Relaxed structures from a DFT study of C on As's site next to a vacancy of B in BAs (F-43m)

They can include metastable forms and reference structures, such as a clean host or a free molecule. Learned potentials proposed many of the starting structures, and made any amorphous part.

A periodic cell (As127B127C, net moment 2 μB), relaxed in HSE06:
255
Lattice="-9.5425 9.5425 9.5425 9.5425 -9.5425 9.5425 9.5425 9.5425 -9.5425" pbc="T T T"
B 7.156 9.538 -7.156
As 10.728 8.336 -5.967
As 5.959 8.353 -5.96
As 8.35 10.732 -5.965
As 5.961 13.119 -5.962
B 4.768 4.779 -4.769
B 14.31 4.772 -4.774
B 7.148 7.159 -4.769
B 11.925 7.154 -4.774
B 4.77 9.547 -4.77
B 9.543 9.537 -4.772
B 4.766 14.316 -4.767
As 3.576 3.578 -3.577
As 5.959 5.968 -3.575
As 10.728 5.961 -3.592
As 3.58 8.347 -3.581
As 8.349 8.351 -3.577
As 5.966 10.736 -3.579
As 3.571 13.116 -3.572
B 2.381 4.77 -2.382
B 7.156 4.772 -2.39
B 11.923 4.773 -2.393
B 4.77 7.158 -2.381
B 9.543 7.156 -2.391
B 2.387 9.54 -2.388
B 7.157 9.546 -2.382
B 4.775 11.93 -2.387
B 2.371 14.315 -2.372
As 1.19 3.575 -1.191
As 5.964 3.577 -1.196
As 10.734 3.579 -1.199
As 15.499 3.577 -1.201
As 3.578 5.961 -1.192
As 8.35 5.964 -1.196
As 1.201 8.337 -1.201
As 5.966 8.349 -1.192
As 3.591 10.727 -1.201
As 1.19 13.079 -1.191
As 3.569 15.501 -1.188
As 1.183 17.874 -1.184
B 2.384 2.382 0
B 7.153 2.382 -0.002
B 11.927 2.386 -0.004
B 16.695 2.383 -0.004
B -0.003 4.769 0.002
B 4.771 4.768 0
B 9.545 4.774 -0.002
B 2.386 7.153 0.002
B 7.159 7.156 0
B 0.009 9.53 -0.01
B 4.775 9.541 0.002
B 2.397 11.918 -0.01
B 4.77 14.312 0
B 2.342 16.654 0.008
B -0.005 19.077 0.004
B -0.156 14.064 0.155
C -0.897 12.824 0.896
As 13.119 -1.191 1.192
As 1.191 1.187 1.194
As 5.956 1.185 1.191
As 10.732 1.195 1.189
As 15.506 1.19 1.191
As -1.195 3.576 1.194
As 3.578 3.576 1.193
As 8.347 3.58 1.19
As 13.12 3.579 1.19
As 1.192 5.961 1.194
As 5.961 5.966 1.191
As 10.742 5.971 1.191
As -1.193 8.349 1.192
As 8.352 8.349 1.193
As 3.571 8.357 1.188
As 1.19 10.737 1.151
As 5.966 10.736 1.194
As 3.578 13.12 1.192
As 1.132 15.425 1.202
As -1.196 17.88 1.196
B -0.156 12.084 2.135
B 4.768 -2.388 2.387
B 14.311 -2.384 2.393
B 2.381 -0.007 2.388
B 7.155 -0.002 2.384
B 11.924 0.003 2.384
B 0.003 2.383 2.389
B 4.77 2.382 2.386
B 9.54 2.387 2.384
B 14.314 2.386 2.383
B -2.388 4.771 2.387
B 2.386 4.77 2.387
B 7.155 4.773 2.386
B 11.929 4.773 2.384
B -0.001 7.158 2.384
B 4.766 7.161 2.388
B 9.545 7.157 2.386
B -2.387 9.544 2.386
B 7.158 9.541 2.387
B 2.371 9.557 2.386
B 4.77 11.928 2.384
B 2.383 14.315 2.386
B -0.022 16.674 2.387
As -1.203 10.795 3.497
As 1.132 13.13 3.497
As 8.35 -3.576 3.581
As 13.117 -3.574 3.582
As 5.962 -1.192 3.579
As 10.733 -1.193 3.575
As 3.579 1.189 3.582
As 8.347 1.193 3.576
As 13.121 1.194 3.575
As 1.2 3.577 3.585
As 5.963 3.578 3.579
As 10.734 3.58 3.576
As -1.193 5.965 3.579
As 3.576 5.965 3.58
As 8.349 5.964 3.579
As -3.577 8.351 3.577
As 1.187 8.358 3.573
As 5.962 8.351 3.58
As 3.569 10.74 3.573
As 8.35 10.727 3.585
As 5.963 13.12 3.579
As -3.577 13.158 3.576
As -1.231 15.504 3.576
As 3.576 15.505 3.577
B -0.009 9.585 4.726
B -2.388 11.949 4.746
B 2.342 11.936 4.726
B -0.022 14.315 4.746
B 7.154 -2.381 4.775
B 11.922 -2.385 4.772
B 4.773 0.002 4.777
B 9.54 -0.001 4.767
B -2.384 2.386 4.77
B 2.399 2.385 4.784
B 7.158 2.385 4.772
B 11.929 2.387 4.767
B 0.003 4.772 4.772
B 4.773 4.772 4.774
B 9.542 4.769 4.772
B -2.388 7.16 4.769
B 2.383 7.162 4.769
B 7.155 7.154 4.774
B 11.925 7.154 4.776
B -4.77 9.545 4.769
B 4.765 9.544 4.769
B 9.542 9.528 4.784
B 7.156 11.925 4.772
As -1.195 8.372 5.94
As 1.183 10.745 5.946
As 3.555 13.123 5.94
As 5.962 -3.578 5.965
As 10.733 -3.581 5.963
As 3.578 -1.192 5.965
As 8.354 -1.186 5.971
As 1.198 1.191 5.966
As 5.968 1.198 5.972
As 10.743 1.184 5.951
As -1.191 3.579 5.964
As 3.602 3.58 5.987
As 8.35 3.578 5.963
As -3.58 5.965 5.965
As 1.196 5.967 5.963
As 5.965 5.962 5.965
As 10.729 5.959 5.972
As -5.965 8.349 5.965
As 8.347 8.325 5.987
As 3.577 8.35 5.963
As -3.576 10.742 5.951
As 5.96 10.732 5.963
As -1.196 13.124 5.952
B 9.552 2.375 7.144
B 0 7.17 7.142
B -2.389 9.546 7.15
B 2.38 9.548 7.146
B -0.005 11.932 7.149
B 4.757 11.928 7.142
B 7.155 -4.773 7.155
B 4.773 -2.38 7.159
B 9.54 -2.39 7.155
B 2.396 0.005 7.162
B 7.155 0.014 7.171
B 0.003 2.386 7.157
B 4.816 2.394 7.199
B -2.385 4.773 7.155
B 2.392 4.773 7.161
B 7.155 4.772 7.158
B 9.533 7.112 7.199
B -4.777 7.154 7.159
B 4.773 7.154 7.159
B -7.163 9.532 7.162
B 7.154 9.536 7.161
B -4.771 11.927 7.152
As 3.579 -3.575 8.346
As 8.347 -3.581 8.35
As 1.198 -1.19 8.348
As -3.577 3.58 8.35
As -1.192 5.971 8.342
As -3.582 8.349 8.346
As 1.194 8.352 8.343
As -5.967 10.729 8.348
As -1.195 10.736 8.344
As 3.575 10.734 8.343
As 5.968 -1.184 8.355
As -1.19 1.195 8.352
As 3.596 1.202 8.359
As 8.391 1.195 8.352
As 1.198 3.579 8.35
As 6.045 3.587 8.409
As 8.34 5.883 8.409
As 3.591 5.961 8.356
As 5.966 8.337 8.356
As 8.348 10.73 8.35
B 4.77 -4.771 9.539
B 2.399 -2.372 9.542
B 7.158 -2.385 9.542
B 0.003 0 9.543
B -2.385 2.387 9.544
B 2.393 2.39 9.547
B 0.001 4.774 9.539
B -2.387 7.157 9.539
B 2.39 7.156 9.541
B -4.785 9.528 9.542
B -0.001 9.543 9.538
B 4.771 9.537 9.541
B 4.816 0.043 9.551
B 4.796 4.773 9.564
B 7.155 7.131 9.564
B 7.406 2.541 9.698
As 5.963 -3.578 10.735
As 3.602 -1.17 10.737
As 1.198 1.193 10.736
As 6.045 1.253 10.744
As -1.191 3.58 10.737
As 3.589 3.581 10.738
As -3.58 5.964 10.735
As 1.195 5.964 10.734
As -5.988 8.325 10.737
As -1.194 8.349 10.732
As 5.966 5.962 10.772
B 4.773 -2.383 11.929
B 2.392 0.004 11.93
B 0.001 2.382 11.931
B 4.796 2.407 11.929
B -2.387 4.773 11.929
B 2.389 4.772 11.929
B -0.001 7.156 11.925
As 3.576 -3.577 13.122
As 1.196 -1.194 13.124
As 3.591 1.199 13.118
As 1.195 3.577 13.12
B 2.39 2.384 14.313
B -0.001 4.768 14.313
As 1.194 1.186 15.509
As -1.194 3.576 15.506
B -0.001 2.382 16.7

A periodic cell (As127B127C, charge -1, net moment 1 μB), relaxed in r2SCAN:
255
Lattice="-9.5691 9.5691 9.5691 9.5691 -9.5691 9.5691 9.5691 9.5691 -9.5691" pbc="T T T"
As 8.376 8.381 -8.376
B 9.568 7.181 -7.18
B 7.175 9.577 -7.176
As 8.374 5.984 -5.982
As 5.984 8.379 -5.985
B 4.783 4.785 -4.784
B 9.571 4.786 -4.785
B 7.174 7.181 -4.788
B 4.786 9.572 -4.787
As 3.585 3.586 -3.586
As 8.375 3.59 -3.589
As 13.182 3.59 -3.566
As 5.979 5.983 -3.588
As 10.769 5.985 -3.59
As 3.587 8.373 -3.588
As 8.372 8.397 -3.614
As 5.982 10.775 -3.601
As 3.586 13.158 -3.586
B 9.573 2.394 -2.391
B 2.384 4.775 -2.384
B 7.177 4.786 -2.394
B 11.968 4.788 -2.389
B 4.778 7.173 -2.389
B 9.568 7.191 -2.407
B 2.386 9.558 -2.386
B 7.174 9.574 -2.4
B 4.784 11.96 -2.397
B 2.389 14.352 -2.39
B 14.4 2.404 -2.349
As 8.376 1.199 -1.194
As 13.177 1.207 -1.187
As 1.188 3.565 -1.188
As 5.981 3.59 -1.196
As 10.771 3.59 -1.195
As 3.577 5.973 -1.193
As 8.374 5.988 -1.204
As 1.186 8.353 -1.186
As 5.977 8.373 -1.201
As 3.585 10.759 -1.197
As 1.194 13.155 -1.194
As 1.202 17.934 -1.202
B 9.573 0.002 0.001
B 14.4 0.044 0.011
B 2.401 2.378 -0.015
B 7.177 2.394 0.001
B 11.97 2.398 0.005
B 4.781 4.782 0.001
B 9.571 4.788 -0.004
B 2.349 7.131 0.01
B 7.175 7.178 -0.003
B -0.005 9.56 0.005
B 4.771 9.556 0
B 2.391 11.958 0.001
B 7.174 11.959 -0.002
B -0.002 14.353 0.001
B -0.148 4.521 0.148
C -0.922 3.315 0.921
As 3.585 -1.193 1.193
As 8.375 -1.196 1.197
As 13.182 -1.173 1.197
As 1.188 1.205 1.172
As 5.981 1.197 1.197
As 10.771 1.198 1.198
As 15.629 1.266 1.204
As 3.581 3.586 1.193
As 8.375 3.59 1.197
As 13.171 3.593 1.2
As 1.128 5.902 1.203
As 5.978 5.981 1.195
As 10.768 5.981 1.194
As 3.565 8.349 1.197
As -1.2 8.36 1.2
As 8.372 8.373 1.193
As 1.195 10.76 1.197
As 5.974 10.759 1.195
As -1.197 13.156 1.197
As 3.588 13.156 1.197
As 1.196 15.55 1.197
B -0.149 2.542 2.128
B 4.783 -2.391 2.391
B 9.572 -2.391 2.393
B 14.356 -2.388 2.394
B 2.384 0.009 2.381
B 7.177 0 2.393
B 11.969 0.005 2.395
B 4.781 2.394 2.389
B 9.571 2.389 2.395
B 14.38 2.414 2.398
B 2.385 4.787 2.394
B 7.176 4.785 2.392
B 11.966 4.785 2.392
B -0.02 7.151 2.397
B 4.781 7.175 2.394
B 9.569 7.176 2.389
B -2.393 9.565 2.392
B 2.388 9.562 2.395
B 7.176 9.569 2.392
B 0.003 11.96 2.395
B 4.784 11.959 2.393
B -2.392 14.355 2.392
B 2.393 14.354 2.393
As -1.204 1.266 3.508
As 1.128 3.597 3.509
As 3.588 -3.587 3.589
As 8.374 -3.588 3.591
As 13.157 -3.587 3.589
As 1.192 -1.184 3.579
As 5.979 -1.195 3.589
As 10.769 -1.197 3.592
As 3.577 1.2 3.579
As 8.374 1.189 3.595
As 13.17 1.206 3.587
As -3.579 3.637 3.579
As 5.978 3.588 3.588
As 10.768 3.587 3.588
As -1.24 5.974 3.582
As 3.584 5.978 3.585
As 8.373 5.981 3.588
As -3.593 8.376 3.592
As 1.188 8.361 3.587
As 5.979 8.374 3.589
As -1.195 10.763 3.588
As 3.59 10.762 3.592
As -3.589 13.158 3.588
As 1.203 13.157 3.595
B -0.011 0.045 4.737
B 2.349 2.404 4.738
B 4.787 -4.782 4.788
B 9.568 -4.787 4.788
B 2.388 -2.385 4.78
B 7.174 -2.394 4.788
B 11.958 -2.396 4.791
B 4.778 0.004 4.78
B 9.569 -0.014 4.797
B -2.398 2.414 4.757
B 7.175 2.39 4.785
B 11.965 2.391 4.785
B -4.785 4.786 4.784
B -0.02 4.791 4.758
B 4.781 4.788 4.782
B 9.569 4.782 4.783
B -2.395 7.177 4.784
B 2.39 7.176 4.783
B 7.177 7.178 4.785
B 11.958 7.177 4.784
B -4.784 9.572 4.784
B 0.002 9.565 4.785
B 4.789 9.573 4.791
B -2.389 11.961 4.783
B 2.406 11.962 4.797
As 8.375 -5.983 5.988
As 5.984 -3.591 5.985
As 10.762 -3.597 5.992
As 3.587 -1.195 5.979
As 8.372 -1.221 6.004
As 1.186 1.207 5.96
As 5.977 1.193 5.979
As 10.766 1.19 5.984
As -1.2 3.593 5.967
As 3.565 3.59 5.956
As 8.372 3.586 5.98
As -3.593 5.985 5.983
As 1.188 5.98 5.969
As 5.979 5.982 5.981
As 10.764 5.978 5.98
As -5.979 8.372 5.979
As -1.197 8.375 5.983
As 3.589 8.375 5.982
As 8.376 8.376 5.983
As -3.586 10.767 5.98
As 1.202 10.765 5.984
As 5.989 10.769 5.992
B 7.175 -4.782 7.184
B 4.786 -2.394 7.179
B 9.558 -2.439 7.22
B 2.386 0.007 7.165
B 7.174 -0.007 7.181
B -0.005 2.398 7.167
B 4.771 2.393 7.163
B 9.568 2.389 7.178
B -2.393 4.785 7.172
B 2.388 4.788 7.17
B 7.176 4.785 7.176
B -4.784 7.177 7.18
B 0.002 7.178 7.173
B 4.789 7.184 7.18
B 9.57 7.173 7.174
B -7.173 9.565 7.172
B -2.39 9.572 7.18
B 2.404 9.576 7.183
B 7.187 9.578 7.185
B -4.781 11.961 7.174
As 8.397 -8.364 8.381
As 6.06 -5.973 8.441
As 8.365 -3.668 8.441
As 3.6 -3.589 8.381
As 1.196 -1.192 8.366
As 5.982 -1.208 8.382
As -1.198 1.198 8.366
As 3.585 1.196 8.366
As 8.371 1.19 8.374
As -3.588 3.587 8.37
As 1.195 3.59 8.367
As 5.974 3.588 8.365
As -5.98 5.979 8.374
As -1.195 5.981 8.37
As 3.59 5.985 8.369
As 8.372 5.981 8.373
As -3.586 8.373 8.374
As 1.202 8.377 8.372
As 5.989 8.385 8.376
As -5.972 10.76 8.367
B 4.81 -4.779 9.589
B 2.396 -2.391 9.567
B 7.171 -2.419 9.59
B -0.001 0.002 9.565
B 4.784 -0.004 9.567
B 2.391 2.394 9.565
B 7.174 2.39 9.566
B -4.784 4.782 9.568
B 0.003 4.788 9.567
B 4.784 4.786 9.566
B -7.174 7.173 9.568
B -2.389 7.176 9.568
B 2.406 7.19 9.569
B 7.18 7.181 9.57
B -9.554 9.561 9.554
B -4.78 9.567 9.567
B 7.44 -7.027 9.717
As 5.987 -3.596 10.81
As 3.586 -1.194 10.765
As 1.194 1.199 10.762
As 5.981 1.194 10.763
As -1.197 3.589 10.763
As 3.588 3.59 10.763
As -3.588 5.981 10.765
As 1.203 5.988 10.764
As 5.981 5.984 10.764
B 4.784 -2.393 11.963
B 2.389 0.003 11.959
B -0.002 2.394 11.96
B 4.786 2.392 11.958
B -2.392 4.785 11.962
B 2.393 4.786 11.961
As 3.586 -3.584 13.162
As 1.195 -1.196 13.155
As -1.197 1.197 13.157
As 3.589 1.198 13.155
As -3.588 3.588 13.16
As 1.196 3.59 13.157
B 0.001 -0.002 14.349
B 2.395 2.391 14.349
B -2.389 2.394 14.357
As 1.202 1.191 15.541
B 0.015 2.378 16.737

A periodic cell (As127B127C, charge -1, net moment 1 μB), relaxed in HSE06:
255
Lattice="-9.5425 9.5425 9.5425 9.5425 -9.5425 9.5425 9.5425 9.5425 -9.5425" pbc="T T T"
As 8.352 8.357 -8.352
B 9.541 7.16 -7.159
B 7.155 9.55 -7.155
As 8.35 5.967 -5.964
As 5.967 8.355 -5.967
B 4.77 4.771 -4.77
B 9.544 4.773 -4.77
B 7.154 7.161 -4.773
B 4.772 9.545 -4.773
As 3.575 3.576 -3.576
As 8.351 3.579 -3.578
As 13.145 3.579 -3.555
As 5.962 5.966 -3.578
As 10.739 5.968 -3.579
As 3.577 8.349 -3.577
As 8.348 8.373 -3.603
As 5.966 10.745 -3.592
As 3.575 13.122 -3.576
B 9.546 2.387 -2.384
B 2.377 4.761 -2.378
B 7.157 4.772 -2.386
B 11.935 4.774 -2.381
B 4.764 7.153 -2.382
B 9.541 7.17 -2.4
B 2.379 9.531 -2.379
B 7.153 9.547 -2.393
B 4.77 11.926 -2.39
B 2.382 14.312 -2.382
B 14.36 2.396 -2.342
As 8.352 1.195 -1.19
As 13.14 1.202 -1.183
As 1.185 3.555 -1.185
As 5.964 3.58 -1.192
As 10.741 3.58 -1.192
As 3.566 5.956 -1.189
As 8.35 5.971 -1.2
As 1.183 8.33 -1.183
As 5.96 8.349 -1.197
As 3.575 10.729 -1.194
As 1.19 13.118 -1.19
As 3.578 15.504 -1.191
As 1.198 17.883 -1.198
B 9.546 0.001 0.001
B 14.36 0.044 0.011
B 2.395 2.371 -0.014
B 7.157 2.387 0.002
B 11.936 2.39 0.005
B 4.767 4.769 0.001
B 9.544 4.774 -0.003
B 2.341 7.11 0.011
B 7.155 7.157 -0.002
B -0.005 9.534 0.005
B 4.757 9.528 0.001
B 2.384 11.924 0.001
B 7.153 11.925 -0.002
B -0.002 14.313 0.002
B 4.772 14.311 0
B 2.387 16.695 -0.001
B -0.144 4.511 0.144
C -0.916 3.301 0.916
As 3.575 -1.19 1.19
As 8.351 -1.193 1.194
As 13.145 -1.169 1.194
As 1.185 1.201 1.17
As 5.964 1.193 1.194
As 10.741 1.194 1.194
As 15.587 1.262 1.199
As 3.571 3.576 1.19
As 8.351 3.579 1.194
As 13.133 3.582 1.196
As 1.124 5.884 1.199
As 5.961 5.964 1.192
As 10.738 5.964 1.191
As -1.197 8.337 1.196
As 3.555 8.325 1.194
As 8.348 8.35 1.191
As 1.191 10.729 1.194
As 5.957 10.728 1.192
As -1.194 13.119 1.194
As 3.578 13.119 1.194
As 1.192 15.507 1.194
B -0.145 2.53 2.126
B 4.77 -2.385 2.385
B 9.544 -2.385 2.387
B 14.315 -2.382 2.388
B 2.377 0.008 2.375
B 7.157 -0.001 2.387
B 11.935 0.005 2.389
B 4.767 2.387 2.383
B 9.544 2.382 2.389
B 14.339 2.407 2.389
B 2.378 4.773 2.387
B 7.156 4.771 2.386
B 11.932 4.772 2.386
B -0.022 7.131 2.389
B 4.767 7.155 2.388
B 9.542 7.156 2.383
B -2.387 9.538 2.386
B 2.381 9.535 2.389
B 7.155 9.542 2.386
B 0.003 11.926 2.389
B 4.77 11.926 2.387
B -2.386 14.314 2.386
B 2.386 14.314 2.387
As -1.199 1.262 3.498
As 1.124 3.584 3.498
As 3.577 -3.577 3.58
As 8.35 -3.579 3.581
As 13.12 -3.577 3.58
As 1.189 -1.181 3.57
As 5.962 -1.192 3.58
As 10.739 -1.194 3.582
As 3.566 1.196 3.57
As 8.35 1.185 3.585
As 13.134 1.202 3.577
As -3.574 3.626 3.574
As 5.961 3.578 3.578
As 10.738 3.577 3.579
As -1.241 5.959 3.574
As 3.573 5.961 3.575
As 8.349 5.964 3.579
As 1.183 8.336 3.577
As 10.733 8.35 3.576
As -3.584 8.354 3.584
As 5.962 8.35 3.58
As -1.192 10.733 3.579
As 3.579 10.731 3.582
As -3.579 13.121 3.579
As 1.2 13.12 3.585
B -0.011 0.044 4.725
B -2.389 2.407 4.745
B 2.341 2.397 4.725
B -0.022 4.774 4.745
B 4.773 -4.769 4.775
B 9.541 -4.774 4.775
B 2.381 -2.379 4.768
B 7.154 -2.388 4.775
B 11.924 -2.389 4.778
B 4.764 0.004 4.768
B 9.541 -0.014 4.785
B 7.155 2.383 4.772
B 11.932 2.384 4.772
B -4.775 4.778 4.774
B 4.767 4.774 4.769
B 9.542 4.768 4.77
B -2.393 7.16 4.774
B 2.383 7.155 4.77
B 7.157 7.158 4.772
B 11.923 7.157 4.772
B -4.772 9.547 4.772
B 0.001 9.538 4.772
B 4.775 9.546 4.778
B 9.543 9.54 4.767
B -2.383 11.928 4.77
B 2.399 11.929 4.785
As 1.183 1.202 5.945
As 3.555 3.579 5.939
As 8.352 -5.967 5.971
As 5.967 -3.582 5.97
As 10.731 -3.587 5.976
As 3.577 -1.192 5.964
As 8.348 -1.218 5.988
As 5.96 1.189 5.963
As 10.736 1.187 5.968
As -1.197 3.582 5.952
As 8.348 3.576 5.964
As -3.584 5.969 5.969
As 1.183 5.962 5.951
As 5.962 5.965 5.965
As 10.733 5.962 5.964
As -5.963 8.349 5.963
As -1.194 8.352 5.967
As 3.578 8.351 5.965
As 8.352 8.352 5.967
As -3.576 10.737 5.964
As 1.198 10.734 5.967
As 5.972 10.739 5.976
B 2.379 0.006 7.146
B -0.005 2.39 7.149
B 4.757 2.386 7.143
B 2.381 4.774 7.15
B 7.155 -4.77 7.164
B 4.772 -2.387 7.159
B 9.531 -2.432 7.201
B 7.153 -0.007 7.162
B 9.541 2.382 7.158
B -2.387 4.772 7.153
B 7.155 4.771 7.156
B -4.772 7.157 7.161
B 0.001 7.157 7.153
B 4.775 7.164 7.161
B 9.543 7.153 7.155
B -7.153 9.539 7.153
B -2.384 9.546 7.16
B 2.397 9.549 7.163
B 7.167 9.55 7.165
B -4.767 11.927 7.155
As 1.193 -1.19 8.344
As -1.195 1.194 8.344
As 3.575 1.192 8.344
As -3.579 3.577 8.347
As 1.191 3.58 8.344
As 5.957 3.578 8.343
As -1.192 5.964 8.347
As 3.579 5.968 8.346
As 1.198 8.353 8.349
As -5.956 10.73 8.344
As 8.373 -8.342 8.358
As 6.044 -5.958 8.419
As 8.343 -3.659 8.419
As 3.591 -3.58 8.36
As 5.966 -1.206 8.36
As 8.348 1.187 8.351
As 8.348 5.964 8.35
As -3.576 8.35 8.352
As 5.972 8.361 8.353
B 2.389 -2.385 9.541
B -0.001 0.001 9.539
B 4.77 -0.004 9.541
B 2.384 2.387 9.539
B 7.153 2.384 9.539
B 0.003 4.774 9.541
B 4.77 4.773 9.54
B -2.383 7.156 9.542
B 2.399 7.17 9.543
B 7.159 7.16 9.544
B -9.529 9.533 9.528
B -4.768 9.54 9.542
B 4.797 -4.768 9.564
B 7.153 -2.412 9.564
B 7.417 -7.013 9.687
As 3.575 -1.19 10.736
As 1.19 1.195 10.733
As 5.964 1.19 10.734
As -1.194 3.579 10.734
As 3.578 3.579 10.733
As -3.579 5.964 10.735
As 1.2 5.971 10.735
As 5.964 5.967 10.735
As 5.968 -3.583 10.783
B 4.768 -2.383 11.935
B 2.382 0.003 11.926
B -0.002 2.387 11.928
B 4.772 2.385 11.925
B -2.386 4.771 11.929
B 2.386 4.772 11.928
As 3.574 -3.573 13.126
As -1.195 1.193 13.121
As 3.578 1.195 13.119
As -3.579 3.578 13.124
As 1.192 3.58 13.121
B -2.383 2.387 14.317
B 2.387 2.385 14.31
As 1.198 1.187 15.498
B 0.014 2.371 16.69
